Calculated properties

orthorhombic Zr₂Hf₂CN (Cmmm) by DFT (PBEsol) (remark: without LO-TO splitting) => highest phonon wavenumber at q = 0 (without LO–TO splitting) 618 cm^-1
rhombohedral NiPtCoFe (R3m) by DFT (PBEsol) (remark: without LO-TO splitting) => highest phonon wavenumber at q = 0 (without LO–TO splitting) 275 cm^-1